Fe7Pt6 (space group R-3m) by DFT-PBEsol => transverse speed of sound in a polycrystal 2.147 km/s, elastic Debye temperature 305.2 K